Calculated properties

## NbLiO<sub>3</sub> (R3c, #161), (10-11) face, LiNbO<sub>3</sub>-type structure, 16.9 Å slab relaxed in a 1×1 surface cell, corrugated cut interlocking by 0.60 Å, O-terminated on both faces, on one face, O atom 1.71 Å below the outermost atom
DFT (r2SCAN) results
remark: may depend on the slab's thickness; the slab may have begun to change phase, so it may depend on the thickness
outward relaxation relative to the bulk-terminated position: 0.07 Å
in-plane displacement from the bulk position: 0.19 Å
q<sub>Bader</sub>: -1.19 e
d<sub>min</sub>(O-Nb): 1.877 Å

## HfSe<sub>2</sub> (P-3m1, #164), (0001) face, 1T, slab thickness 18.6 Å, relaxed in 1×1, interplanar spacing at the cut 3.10 Å, Se outermost on both surfaces, outermost Se atom
r2SCAN+rVV10 results
outward relaxation relative to the bulk-terminated position: 0.00 Å
in-plane displacement from the bulk position: 0.00 Å
q<sub>Bader</sub>: -1.02 e
d<sub>min</sub>(Se-Hf): 2.667 Å

## Rh (Fm-3m, #225), (211) face, Rh atom 2.21 Å beneath the top atom of a relaxed 1×1 slab, 15.5 Å thick, cleaved across a 0.78 Å interlayer gap
DFT (r2SCAN) results
remark: r2SCAN probably overstates the clean faces' magnetism
outward relaxation relative to the bulk-terminated position: -0.03 Å
in-plane displacement from the bulk position: 0.00 Å
q<sub>Bader</sub>: 0.04 e
nearest-neighbour Rh-Rh distance: 2.588 Å

## TiO<sub>2</sub> (P4<sub>2</sub>/mnm, #136), (111) face, rutile structure, 15.3-Å-thick slab, (1×1) relaxation cell, corrugated cleavage with 0.24 Å interlock, both faces O-terminated, on one face the O atom 2.11 Å beneath the topmost atom
DFT (r2SCAN) results
remark: may depend on the slab's thickness; the clean faces are a reconstruction, which may need heat to form
outward relaxation relative to the bulk-terminated position: 0.01 Å
in-plane displacement from the bulk position: 0.18 Å
q<sub>Bader</sub>: -1.18 e
d<sub>min</sub>(O-Ti): 1.873 Å

## Mg (P63/mmc), (11-20) surface, 15.9 Å slab, relaxed in the 1×1 cell, cut between atomic planes 1.59 Å apart, for the outermost Mg atom
DFT (r2SCAN) results
outward relaxation relative to the bulk-terminated position: -0.07 Å
in-plane displacement from the bulk position: 0.03 Å
nearest-neighbour Mg-Mg distance: 3.105 Å

## Ni (Fm-3m, #225), close-packed step with a triangular microfacet (type B) between (111) terraces, vicinal (775), 13.4 Å terraces, step height 1 ML, no reconstruction, avg. over Ni sites with CN = 9 for r<sub>cut</sub> = 2.94 Å
DFT (PBEsol) results
outward displacement from the bulk position normal to the vicinal surface: -0.03 Å
mean bond strain with respect to the bulk crystal: -0.6 %
centre of the occupied d band (ε<sub>d</sub> − E<sub>F</sub>): -1.82 eV
local magnetic moment: 0.68 Bohr magnetons

## Pt (Fm-3m), kink in the B step (close-packed, with a triangular microfacet) on the (111) surface, unreconstructed, from the vicinal (13 15 7) surface with kinks 9.7 Å apart and terraces 8.0 Å wide, for the Pt atom with 8 neighbours within 3.32 Å
DFT (PBEsol) results
outward displacement from the bulk position normal to the vicinal surface: -0.12 Å
mean bond strain with respect to the bulk crystal: -1.3 %
centre of the occupied d band (ε<sub>d</sub> − E<sub>F</sub>): -2.72 eV

## W (Im-3m, #229), kink in a step parallel to the [1-11] direction on the (110) facet, no reconstruction, (13 11 -4) vicinal surface with 9.3 Å wide terraces and a kink-kink distance of 9.1 Å, average for 8-fold coordinated W atoms (neighbors within 3.28 Å)
DFT (PBEsol) results
outward displacement from the bulk position normal to the vicinal surface: -0.18 Å
mean bond strain with respect to the bulk crystal: -2.9 %
centre of the occupied d band (ε<sub>d</sub> − E<sub>F</sub>): -2.29 eV

## HfB<sub>2</sub> (P6/mmm, #191), (10-10) face, AlB<sub>2</sub>-type structure, 16.3 Å slab relaxed in a 1×1 surface cell, cleaved between planes 0.91 Å apart, Hf-terminated on one side and B-terminated on the other, on the B-terminated face, for the Hf atom 1.54 Å below the topmost atom
DFT (r2SCAN) results
remark: r2SCAN probably overstates the clean faces' magnetism
outward relaxation relative to the bulk-terminated position: -0.02 Å
in-plane displacement from the bulk position: 0.00 Å
q<sub>Bader</sub>: 1.65 e
d<sub>min</sub>(Hf-B): 2.323 Å

## Co (Fm-3m, #225), loosely packed step along the [11-2] direction on the (111) facet, vicinal (354), 9.8 Å terraces, step height 1 ML, no reconstruction, avg. over Co sites with CN = 9 for r<sub>cut</sub> = 2.94 Å
DFT (PBEsol) results
outward displacement from the bulk position normal to the vicinal surface: -0.05 Å
mean bond strain with respect to the bulk crystal: -0.9 %
centre of the occupied d band (ε<sub>d</sub> − E<sub>F</sub>): -2.08 eV
local magnetic moment: 1.71 Bohr magnetons

## TaKO<sub>3</sub> (Pm-3m, #221), (100) face, cubic perovskite structure, 16.0 Å slab, relaxed in the 1×1 cell, cut between atomic planes 2.00 Å apart, with K and O outermost on one side and Ta and O on the other, on the side cut with Ta and O outermost, for the outermost O atom
DFT (r2SCAN) results
remark: may depend on the slab's thickness
outward relaxation relative to the bulk-terminated position: 0.21 Å
in-plane displacement from the bulk position: 0.00 Å
q<sub>Bader</sub>: -1.25 e
d<sub>min</sub>(O-Ta): 2.012 Å

## TiN (Fm-3m, #225), open-type step running in the [11-2] direction on the (111) facet with nitrogen termination, one-layer unreconstructed step of the (7 11 9) vicinal (terraces 13.4 Å), PBEsol second-ranked edge termination at midway chemical potentials, lowest-coordinated N has 2 neighbours, stoichiometric, for the 5-fold Ti atom, 2.53 Å neighbour cutoff
DFT (PBEsol) results
outward displacement from the bulk position normal to the vicinal surface: 0.12 Å
mean bond strain with respect to the bulk crystal: -1.7 %
centre of the occupied d band (ε<sub>d</sub> − E<sub>F</sub>): -3.13 eV

## CdSe (F-43m, #216), (100) face, Se termination, Cd site 1.48 Å deeper than the outermost atom, 18.4 Å slab with Cd-terminated back face, cleaved at a 1.53 Å interplanar gap, geometry optimized with 1×1 periodicity
DFT (r2SCAN) results
remark: may depend on the slab's thickness
outward relaxation relative to the bulk-terminated position: 0.06 Å
in-plane displacement from the bulk position: 0.00 Å
q<sub>Bader</sub>: 0.78 e
d<sub>min</sub>(Cd-Se): 2.627 Å
local magnetic moment: 0.01 Bohr magnetons

## PdCu (Pm-3m, #221), (111) face, Cu atom 1.38 Å below the topmost atom on the Cu-terminated side of a relaxed 15.5 Å thick (1×1) slab, other side Pd-terminated, cleaved between planes 0.86 Å apart
DFT (r2SCAN) results
outward relaxation relative to the bulk-terminated position: 0.16 Å
in-plane displacement from the bulk position: 0.00 Å
q<sub>Bader</sub>: 0.21 e
d<sub>min</sub>(Cu-Pd): 2.521 Å

## TiSi<sub>2</sub> (Cmcm, #63), (100) face, C49 structure, axes a < c < b, 15.9 Å slab, relaxed in the 1×1 cell, a cut that shares one atomic plane's atoms between the two sides, with 1 Ti and 1 Si per cell outermost on one side and 1 Ti and 3 Si per cell on the other, on the side cut with 1 Ti and 3 Si per cell outermost, for the outermost Si atom
DFT (r2SCAN) results
remark: r2SCAN probably overstates the clean faces' magnetism
outward relaxation relative to the bulk-terminated position: 1.01 Å
in-plane displacement from the bulk position: 2.19 Å
q<sub>Bader</sub>: -0.03 e
nearest-neighbour Si-Si distance: 2.312 Å
local magnetic moment: 0.00 Bohr magnetons

## Al (Fm-3m, #225), kink in the close-packed A ledge with a square microfacet on the (111) surface plane, Al atom with coordination number 6 (cutoff 3.41 Å) on the unreconstructed (659) vicinal surface, kink spacing 9.9 Å, terrace width 9.4 Å
DFT (PBEsol) results
outward displacement from the bulk position normal to the vicinal surface: -0.12 Å
mean bond strain with respect to the bulk crystal: -2.6 %

## AlTi (P4/mmm, #123), (101) face, L1_0 phase, relaxed (1×1) slab of 15.6 Å, cleavage between layers spaced 1.42 Å, both faces terminated by Ti and Al, the Al lying 1.34 Å under the top atom
DFT (r2SCAN) results
remark: r2SCAN probably overstates the clean faces' magnetism
outward relaxation relative to the bulk-terminated position: 0.07 Å
in-plane displacement from the bulk position: 0.04 Å
q<sub>Bader</sub>: -0.65 e
nearest-neighbour Al-Al distance: 2.758 Å
local magnetic moment: 0.02 Bohr magnetons

## InP (F-43m, #216), (111) face, relaxed 1×1 slab with In and P terminations, thickness 20.5 Å, interlayer spacing at the cut 2.56 Å, outermost In of the In-terminated surface
DFT (r2SCAN) results
remark: may depend on the slab's thickness
outward relaxation relative to the bulk-terminated position: 0.00 Å
in-plane displacement from the bulk position: 0.00 Å
q<sub>Bader</sub>: 0.70 e
d<sub>min</sub>(In-P): 2.547 Å
local magnetic moment: 0.21 Bohr magnetons

## MoSi<sub>2</sub>, [1-10] step on the (110) surface, C11b-type, single-height unreconstructed step, vicinal (3 3 -2) slab, terrace width 11.7 Å, 3rd most stable step-edge termination in PBEsol with chemical potentials at the midpoint of their range, lowest-coordinated atom Mo (CN = 5), Si-deficient by 1 atom per step period relative to stoichiometry, averaged over Mo sites with CN = 8 (cutoff 3.13 Å)
DFT (PBEsol) results
outward displacement from the bulk position normal to the vicinal surface: -0.10 Å
mean bond strain with respect to the bulk crystal: -0.9 %
centre of the occupied d band (ε<sub>d</sub> − E<sub>F</sub>): -2.34 eV

## Al<sub>3</sub>V (I4/mmm, #139), (100) face, D022, 1×1 relaxed slab of 16.8 Å, cleavage between layers separated by 1.87 Å, both surfaces terminated by V and Al, Al site lying 0.11 Å under the outermost atom
DFT (r2SCAN) results
remark: r2SCAN probably overstates the clean faces' magnetism
outward relaxation relative to the bulk-terminated position: -0.02 Å
in-plane displacement from the bulk position: 0.00 Å
q<sub>Bader</sub>: 0.02 e
d<sub>min</sub>(Al-V): 2.639 Å
local magnetic moment: 0.04 Bohr magnetons